Q: What does r²SCAN ΔSCF on HSE06 geometries give for an O atom (bonded to 1 Si at 1.61 Å and 2 Hf at 2.20 to 2.34 Å; 4.7 Å from the defect's centre; 0.2 Å into the monoclinic HfO2 from the interface) at an O vacancy with 2 La in place of 2 Hf beside it (charge -2; 1.0 Å into the monoclinic HfO2 from the interface) in a stack of monoclinic-phase (001) HfO2 on top of a-SiO2 (remark: atoms' shifts narrowly missed their lab check; one small model of the interface; includes a wider rearrangement of the stack)?
A: The O 1s BE shift vs. the mean BE inside defect-free m-HfO2 is 0.11 eV.

Task: estimate the HSE06 ΔSCF result for an O atom (bonded to 2 Si at 1.61 to 1.62 Å with an angle of 120°; 3.3 Å from the defect's centre; 0.5 Å into the amorphous SiO2 from the interface) at a Si dangling bond (backed by three Si, a centre of the Pb family) (charge -1; 1.8 Å into the Si from the interface) in a stack of model 2 of the SiO2/Si(110) interface (remark: atoms' shifts narrowly missed their lab check; one small model of the interface).
Answer: O 1s chemical shift relative to the same atom in the absence of the defect -0.61 eV

Task: estimate the LAK ΔSCF on r²SCAN geometries result for an O atom (neighbours Ga at 1.82 Å (which has 4 O), Ga at 1.93 Å (4 O), In at 2.08 Å (5 O); 2.7 Å from the defect) at an O vacancy (charge +2; the missing O was bonded to 2 In and 1 Ga; nearest metals In at 2.0 Å, In at 2.4 Å, Ga at 2.6 Å, Ga at 3.0 Å and Ga at 3.4 Å) in amorphous oxide with a metal composition of In:Ga:Zn = 3:2:1 (remark: not checked against measurements; a learned potential made the glass; without the cell's charged background, about 0.2 eV higher per unit of positive charge).
Answer: O 1s core-level binding energy shift relative to the O average in the defect-free film 0.81 eV

Task: estimate the HSE06 ΔSCF on r²SCAN geometries result for O replacing C paired with a C-on-Si antisite defect in 4H-carborundum (4H polytype, charge +2, on the Si site with 4 C at 1.88 to 1.89 Å and the C site with 4 Si at 1.88 to 1.90 Å, atom: O with 3 Si at 1.84 Å, part of the defect) (remark: such values missed their lab check).
Answer: O 1s BE shift referenced to the oxygen-on-carbon defect with charge +2 -0.42 eV

Task: estimate the r²SCAN ΔSCF result for an O atom (neighbours Ga at 1.85 Å (which has 4 O), Ga at 1.89 Å (5 O), Ga at 2.04 Å (5 O); 2.37 Å from the defect) at an O vacancy (charge +2; the missing O was bonded to 3 Ga; nearest metals Ga at 2.1 Å, Ga at 2.1 Å, Ga at 2.3 Å, Ga at 2.7 Å and Ga at 3.1 Å) in am-Ga2O3 (remark: not checked against measurements; a learned potential made the glass; without the cell's charged background, about 0.2 eV higher per unit of positive charge).
Answer: O 1s core-level binding energy shift relative to the O average in the defect-free film 0.22 eV

Q: What does HSE06 ΔSCF on r²SCAN+rVV10 geometries give for an O atom (bonded to O and Al of the surface) of adsorbed atomic O on bare (0001) surface of α-Al2O3 (coverage = 0.73/nm2) (remark: not checked against measurements; less sure, as electrons probably drifted into a level that the hole pulls down)?
A: The ΔBE(O 1s) vs. gas-phase H2O (reference O bonded to 2 H) is -2.98 eV.

Q: What does r²SCAN ΔSCF on HSE06 geometries give for an O atom (bonded to 1 Sn at 2.11 Å and 2 In at 2.15 to 2.22 Å; bonded to the added Sn; 6.7 Å into the amorphous In3GaZn2O8 from the interface) at Sn on In's site with added H (charge +2; 7.1 Å into the amorphous In3GaZn2O8 from the interface) in a stack of amorphous Al2O3 on amorphous In3GaZn2O8 (remark: atoms' shifts narrowly missed their lab check; one small model of the interface)?
A: The O 1s chemical shift from the average binding energy in the bulk-like region of the amorphous In3GaZn2O8 in the absence of the defect is 0.76 eV.

Q: What does r²SCAN ΔSCF give for a vacancy of Hf in monoclinic HfO2 (space group P21/c) (charge -4, atom: O with 2 Hf at 1.93 to 1.99 Å, 2.1 Å from the defect) (remark: such values missed their lab check)?
A: The O 1s binding energy shift with respect to the corresponding site in the pristine bulk is -1.80 eV, the ΔE_B(O 1s) relative to the perfect-crystal O site average is -2.05 eV, the O 1s BE shift due to initial-state effects, relative to the same lattice site in the pristine bulk is -1.68 eV and the final-state term of the O 1s CLS (referenced to the equivalent site in the defect-free bulk) is -0.12 eV.

Q: What does HSE06 ΔSCF on r²SCAN geometries give for an O atom (neighbours Ga at 1.80 Å (which has 4 O), Ga at 1.89 Å (3 O), Zn at 1.95 Å (5 O); 3.0 Å from the defect) at an O vacancy holding one H (charge -1; as H on metal; the missing O was bonded to 1 In, 1 Ga and 2 Zn; nearest metals Ga at 1.5 Å, In at 1.9 Å, Zn at 2.2 Å, In at 3.0 Å and In at 3.6 Å) in amorphous oxide with a metal composition of In:Ga:Zn = 2:1:2 (remark: not checked against measurements; a learned potential made the glass; metals trap two of the electrons, and in HSE06 such forms are almost never as stable as charge +1; without the cell's charged background, about 0.2 eV higher per unit of positive charge)?
A: The O 1s core-level binding energy shift relative to the O average in the defect-free film is -0.12 eV.

Q: What does LAK ΔSCF on r²SCAN geometries give for an O atom (neighbours Ga at 1.86 Å (which has 4 O), In at 2.13 Å (5 O), In at 2.24 Å (5 O), In at 2.25 Å (5 O); 2.49 Å from the defect) at an O vacancy holding two H (charge 0; as two H on metals; the missing O was bonded to 2 In and 1 Ga; nearest metals Ga at 1.7 Å, In at 2.0 Å, In at 2.4 Å, Ga at 3.3 Å and Zn at 3.8 Å) in low-density amorphous InGaZnO4 (4.75 g/cm³) (remark: not checked against measurements; a learned potential made the glass)?
A: The O 1s core-level binding energy shift relative to the O average in the defect-free film is -0.01 eV.

Task: estimate the LAK ΔSCF on r²SCAN geometries result for an O atom (neighbours Ga at 1.87 Å (which has 5 O), In at 2.06 Å (5 O), In at 2.12 Å (5 O); 2.68 Å from the defect) at an O vacancy holding two H (charge 0; as two H on metals; the missing O was bonded to 3 In and 1 Zn; nearest metals In at 1.9 Å, In at 2.5 Å, In at 2.5 Å, Zn at 2.6 Å and In at 3.6 Å) in amorphous In-Ga-Zn oxide (In:Ga:Zn = 5:1:3) (remark: not checked against measurements; a learned potential made the glass).
Answer: O 1s core-level binding energy shift relative to the O average in the defect-free film -0.96 eV

Task: estimate the r²SCAN ΔSCF on r²SCAN+rVV10 geometries result for an O atom (bonded to C and Si, and to Ir of the surface) of intact adsorbed SiMe3(OMe) on (111) surface of iridium with 25% of its fcc hollows occupied by oxygen in a 2×2 superstructure (coverage = 0.98/nm2) (remark: not checked against measurements; a bond of the surface opens).
Answer: core-level O 1s binding-energy shift (relative to O bonded to C and Si in gaseous SiMe3(OMe), after adding the adsorbate-free surface's work function) -0.14 eV, initial-state part of the O 1s shift (relative to O bonded to C and Si in gaseous SiMe3(OMe), after adding the adsorbate-free surface's work function) 2.42 eV and final-state (screening) part of the O 1s shift (relative to O bonded to C and Si in gaseous SiMe3(OMe), after adding the adsorbate-free surface's work function) -2.56 eV

Task: estimate the PBEsol ΔSCF on r²SCAN+rVV10 geometries result for an O atom (bonded to 2 H, and to Mo of the surface) of intact adsorbed H2O on Mo(110)-(2×1)-O (θ = 1/2, 3-fold hollow sites) (coverage = 0.89/nm2) (remark: not checked against measurements).
Answer: O 1s binding energy shift relative to O bonded to 2 H in gas-phase H2O, with the work function of the adsorbate-free surface added -0.94 eV

Q: What does r²SCAN ΔSCF on HSE06 geometries give for an O atom (bonded to 3 Hf at 2.05 to 2.43 Å; 4.3 Å into the amorphous HfO2 from the interface) in a stack of amorphous HfO2 on amorphous InGaZn4O7 (remark: atoms' shifts narrowly missed their lab check; one small model of the interface; includes this model's interface dipole)?
A: The O 1s core-level shift with respect to the mean binding energy in the a-InGaZn4O7 interior is -0.87 eV.

Q: What does HSE06 ΔSCF on r²SCAN geometries give for an O atom (neighbours Ga at 1.88 Å (which has 5 O), Zn at 1.89 Å (3 O), Zn at 2.11 Å (4 O), In at 2.36 Å (6 O); 2.41 Å from the defect) at an O vacancy holding one H (charge +1; as H on metal; the missing O was bonded to 1 Ga and 3 Zn; nearest metals Zn at 1.7 Å, Zn at 1.9 Å, Zn at 2.1 Å, Ga at 2.7 Å and In at 3.5 Å) in amorphous oxide with a metal composition of In:Ga:Zn = 1:2:1 (remark: not checked against measurements; a learned potential made the glass; without the cell's charged background, about 0.2 eV higher per unit of positive charge)?
A: The O 1s core-level binding energy shift relative to the O average in the defect-free film is -0.13 eV.

Task: estimate the LAK ΔSCF on r²SCAN geometries result for an O atom (neighbours Zn at 1.95 Å (which has 4 O), Zn at 1.97 Å (4 O), Zn at 1.99 Å (4 O), Ga at 2.10 Å (4 O); 2.45 Å from the defect) at interstitial H (charge -1; as H on metal; nearest metals Ga at 1.6 Å, Ga at 2.4 Å, Zn at 2.4 Å, Zn at 2.9 Å and In at 3.2 Å) in amorphous oxide with a metal composition of In:Ga:Zn = 5:1:6 (remark: not checked against measurements; a learned potential made the glass; usually not the lowest form at this charge; without the cell's charged background, about 0.2 eV higher per unit of positive charge).
Answer: O 1s core-level binding energy shift relative to the O average in the defect-free film 0.07 eV

Q: What does HSE06 ΔSCF on r²SCAN+rVV10 geometries give for an O atom (in C4H11O2Si; bonded to H and Si; accepting an H bond from O, donating an H bond to O) of the adsorbed product of the step O-Si(nPr)(OMe)2* + H2O → O-Si(nPr)(OH)(OMe)* + MeOH (earlier: Si(nPr)(OMe)3 binds at O-H and loses OMe as MeOH) on a-SiO2 (4.1 OH/nm²) (coverage = 0.69/nm2) (remark: not checked against measurements; one small patch, and a learned potential made the glass; the surface is metastable, as it has a lower form; the product may have lower forms)?
A: The ΔBE(O 1s) vs. gas-phase H2O (reference O bonded to 2 H) is -1.84 eV.

Q: What does r²SCAN ΔSCF on HSE06 geometries give for an O atom (bonded to 3 Al at 1.79 to 1.87 Å; 2.1 Å from the defect's centre; 2.0 Å into the amorphous Al2O3 from the interface) at an O vacancy with added 2 H (charge +2; 1.2 Å into the amorphous Al2O3 from the interface) in a stack of amorphous Al2O3 on amorphous InGaZn4O7 (remark: atoms' shifts narrowly missed their lab check; one small model of the interface; includes a wider rearrangement of the stack; includes this model's interface dipole)?
A: The O 1s chemical shift from the average binding energy in the bulk-like region of the amorphous InGaZn4O7 in the absence of the defect is 0.91 eV.

Q: What does r²SCAN ΔSCF give for an O atom (bonded to 3 Hf at 2.01 to 2.36 Å; 2.8 Å from the defect's centre; 4.3 Å into the amorphous HfO2 from the electrode's outer plane) at C on O's site (2.1 Å into the amorphous HfO2 from the electrode's outer plane) in a stack of amorphous HfO2/amorphous SiO2 stack sandwiched between TiN(001) electrodes with 1.7 additional oxygen atoms/nm² (remark: atoms' shifts narrowly missed their lab check; one small model of the interface; includes a wider rearrangement of the stack; the shift's zero is unsure by a few tenths of an eV)?
A: The ΔBE(O 1s) vs. the defect-free a-HfO2 average at 3–5.5 Å from the metal is -0.30 eV.

Q: What does LAK ΔSCF on r²SCAN geometries give for an O atom (neighbours In at 2.11 Å (which has 5 O), In at 2.16 Å (6 O), In at 2.23 Å (6 O), Zn at 2.26 Å (4 O), Zn at 2.34 Å (5 O); 2.33 Å from the defect) at interstitial H (charge -1; as H on metal; nearest metals Zn at 1.7 Å, Zn at 1.7 Å, In at 2.6 Å, Zn at 2.8 Å and Zn at 3.0 Å) in amorphous InZnO_x (In/Zn = 1/3) (remark: not checked against measurements; a learned potential made the glass; usually not the lowest form at this charge; includes a lasting rearrangement of the glass; without the cell's charged background, about 0.2 eV higher per unit of positive charge)?
A: The O 1s core-level binding energy shift relative to the O average in the defect-free film is -0.53 eV.

Q: What does RPBE ΔSCF on r²SCAN+rVV10 geometries give for an O atom (bonded to 2 Si and Co of the surface) of reacted O3 (split into 2 × O (on Si) and O (on Co and Si)) on clean CoSi2(111) surface with Si–Co–Si trilayer termination (coverage = 0.91/nm2) (remark: not checked against measurements; other products may be lower)?
A: The O 1s binding energy shift relative to O bonded to O in gas-phase O3, after adding the work function of the adsorbate-free surface is -5.22 eV.

Task: estimate the r²SCAN ΔSCF result for an O atom (neighbours Ga at 1.81 Å (which has 5 O), Ga at 1.83 Å (4 O), Zn at 1.92 Å (4 O); 3.01 Å from the defect) at an O vacancy holding one H (charge -1; as H on metal; the missing O was bonded to 2 Ga and 1 Zn; nearest metals Ga at 1.7 Å, Zn at 1.8 Å, Ga at 2.5 Å, Zn at 3.1 Å and Zn at 3.3 Å) in amorphous GaZnO_x (Ga/Zn = 1/5) (remark: not checked against measurements; a learned potential made the glass; metals trap two of the electrons, and in HSE06 such forms are almost never as stable as charge +1; without the cell's charged background, about 0.2 eV higher per unit of positive charge).
Answer: O 1s core-level binding energy shift relative to the O average in the defect-free film -0.36 eV

Q: What does r²SCAN ΔSCF give for an O atom (neighbours Zn at 1.93 Å (which has 4 O), Zn at 1.97 Å (3 O), In at 2.21 Å (5 O), In at 2.49 Å (5 O); 2.77 Å from the defect) at an O vacancy holding one H (charge -1; as H on metal; the missing O was bonded to 2 In and 1 Zn; nearest metals In at 1.6 Å, In at 1.8 Å, Zn at 2.3 Å, In at 3.2 Å and In at 3.3 Å) in amorphous In-Zn oxide (In:Zn = 1:1) (remark: not checked against measurements; a learned potential made the glass; the structure isn't a minimum in HSE06; it may ionize in a larger cell; metals trap two of the electrons, and in HSE06 such forms are almost never as stable as charge +1; without the cell's charged background, about 0.2 eV higher per unit of positive charge)?
A: The O 1s core-level binding energy shift relative to the O average in the defect-free film is 0.07 eV.

Task: estimate the LAK ΔSCF on r²SCAN geometries result for an O atom (of a hydroxyl; neighbours Zn at 1.99 Å (which has 4 O), Zn at 2.04 Å (5 O), Zn at 2.14 Å (5 O); H at 0.984 Å; 0.98 Å from the defect) at interstitial H (charge +1; as a hydroxyl; nearest metals Zn at 2.3 Å, Zn at 2.4 Å, Zn at 2.4 Å, Zn at 2.6 Å and Zn at 2.7 Å) in amorphous oxide with a metal composition of In:Ga:Zn = 1:1:4 (remark: a learned potential made the glass; includes a lasting rearrangement of the glass; without the cell's charged background, about 0.2 eV higher per unit of positive charge).
Answer: O 1s core-level binding energy shift relative to the O average in the defect-free film 1.39 eV